Formula & Symmetry & Case & Method & Remark & Result \\
\hline
monoclinic S3Se2Sn6 & C2, no. 5 & - & HSE06 hybrid DFT & doubtful: it includes the strain energy of another functional's geometry & formation energy from the elements -0.2 eV atom⁻¹ \\
Ca2Rh4AlSi3 & P-4m2 & - & DFT (PBEsol) & - & DOS near EF (about ±0.4 eV) 0.428 states/eV per atom \\
Ca3Ga3Ge2Mn & - & (10-10) film, thickness ≈ 12 Å, indices referred to the ordered cell, Sr substituted for the outermost Ca & r2SCAN meta-GGA & - & electron work function 2.3 eV \\
(001)-oriented monoclinic AgAuTe surface & C2/m, no. 12 & 22.2 Å thick film & SCAN+rVV10 & - & electron work function 4.9 eV \\
monoclinic CrFO4Y & C2/m, no. 12 & neutral vacant O site (Va(O)) (site 1 of 3), calculated in a cell of 28 atoms & DFT-LDA & - & total magnetization of the cell 2 μB; highest spin moment of any atom 1.979 μB \\
(100)-oriented tetragonal Ag2AsSbSr surface & P4/nmm, no. 129 & 11.5 Å thick film & MS1 & - & DOS near EF (about ±0.2 eV) 0.449 states/eV per atom \\
trigonal HfTe6TiZr & P3m1, no. 156 & - & r2SCAN+D3(BJ) & - & DOS near EF (about ±0.4 eV) 0.337 states/eV per atom \\
rhombohedral CaMoO6Sc2 & R3, no. 146 & Cl at the O position (Cl(O)) (4-fold site), on 1 of 24 sublattice sites & r2SCAN+rVV10 & - & total magnetization of the cell 9 μB; highest spin moment of any atom 1.817 μB \\
monoclinic ordered HfS1.5Se0.5 & P2_1/m, no. 11 & sheet, number of layers: 2 & HISS & - & theoretical energy band gap 2.0 eV \\
Fe3Co2 & P4/mmm & (110) surface, 7.9 Å film & r2SCAN meta-GGA & - & surface energy γ 2.7 J m⁻² \\
ScFe4Si2 & P42/mnm & neutral Sc vacancy, 28-atom cell, from the pure elements & HSE06 hybrid DFT & doubtful: it includes the strain energy of another functional's geometry & E_f 3.6 eV \\
(100)-oriented monoclinic C5Ta2WZr2 surface & C2/m, no. 12 & 18.4 Å thick film & r2SCAN meta-GGA & - & electron work function 4.2 eV \\
LaHf2Zn9 & R-3m & - & HSEsol & - & DOS near EF (about ±0.4 eV) 0.545 states/eV per atom \\
rock-salt InTe & - & neutral vacant Te site (Va(Te)), calculated in a cell of 32 atoms & r2SCAN meta-GGA & - & DOS near EF (about ±0.4 eV) 0.377 states/eV per atom \\
Pd8Al & - & (001) film, about 8 Å thick & DFT (PBEsol) & - & lattice parameter a 8.200 Å; nearest-neighbor distance averaged over all atoms 2.633 Å; thickness t measured between outermost atomic centres 5.755 Å \\
(001)-oriented orthorhombic CuFe2Pd6 surface & Fmmm, no. 69 & 11.6 Å thick film & DFT (PBEsol) & - & nearest-neighbor distance averaged over all atoms 2.550 Å; film thickness (nucleus to nucleus) 9.742 Å; minimum distance between any two atoms 2.506 Å \\
Ti4Co7Ge6 & Im-3m & - & HSE12s & - & DOS near EF (about ±0.4 eV) 0.788 states/eV per atom \\
(11-20)-oriented rhombohedral O3PtSr surface & R-3, no. 148 & 8.3 Å thick film & HSEsol+SOC & - & theoretical minimum vertical band gap 2.280 eV \\
TiMnPd6 & P4/mmm & neutral Pd vacancy (next to 8 Pd and 4 Ti), 32-atom cell & GAM & - & DOS near EF (about ±0.4 eV) 0.662 states/eV per atom; DOS spin polarization near EF 2.70 %; total magnetization of the cell 18.18 μB; highest spin moment of any atom 4.195 μB \\
(110)-oriented tetragonal CuIr2Zn surface & P4mm, no. 99 & 7.7 Å thick film & BEEF-vdW & - & DOS near EF (about ±0.2 eV) 0.728 states/eV per atom \\
SnGe9 & I-4m2 & neutral Ge vacancy (site 5 of 5), 30-atom cell & DFT-LDA & - & DOS near EF (about ±0.4 eV) 0.197 states/eV per atom \\
Cd8SeTe7 & R3m & - & r2SCAN+D4 & - & theoretical largest energy gap near the Fermi level 0.904 eV; theoretical E_gap (HOMO-LUMO) 0.904 eV \\
ordered W0.4Mo0.6Se2 & - & sheet & HSE06 hybrid DFT & - & electron affinity (EA) 3.6 eV \\
tetragonal NpS2 & P4/nmm, no. 129 & As at the S position (As(S)) (8-fold site), on 1 of 16 sublattice sites & DFT (PBEsol) & - & DOS near EF (about ±0.4 eV) 1.852 states/eV per atom; DOS spin polarization near EF 89.89 %; total magnetization of the cell 28.93 μB; highest spin moment of any atom 3.299 μB \\
Sc5Si2Te2 & Cmce & (100) surface, 14.2 Å film & r2SCAN meta-GGA & - & nearest-neighbor distance averaged over all atoms 2.776 Å; film thickness (nucleus to nucleus) 13.20 Å; minimum distance between any two atoms 2.632 Å \\
monoclinic As2BaP & C2/m, no. 12 & - & DFT (PBEsol) & - & wavenumber of the lowest-lying optical phonon at the Brillouin zone centre (negative if imaginary) 52.71 cm-1 \\
trigonal B6HfV2 & P-31m, no. 162 & Al at the B position (Al(B)), on 1 of 18 sublattice sites & r2SCAN meta-GGA & - & substitution energy E_sub 4.0 eV \\
cubic IrMgRuTa & F-43m, no. 216 & Al at the Mg position (Al(Mg)), on 1 of 8 sublattice sites & SevenNet-0 (machine-learned potential) & - & substitution energy E_sub -1.1 eV \\
L12 Ni3Ge & Pm-3m & Nb substituting for Ni, 1 in 24 & HSE06 hybrid DFT & - & substitution energy E_sub 0.7 eV \\
(010)-oriented triclinic BrF3RbSb surface & P-1, no. 2 & 6.8 Å thick film & SevenNet-l3i5 (machine-learned potential) & - & surface energy γ 0.1 J m⁻² \\
tetragonal CaIrNiP2 & I-4m2, no. 119 & C at the P position (C(P)), on 1 of 10 sublattice sites & r2SCAN meta-GGA & - & c-axis length 9.612 Å; avg. dopant–NN distance (5 neighbors) 2.329 Å; relative change in volume per atom -0.320 % \\
monoclinic Pt8Zr & C2/m, no. 12 & - & r2SCAN meta-GGA & - & DOS near EF (about ±0.4 eV) 0.814 states/eV per atom \\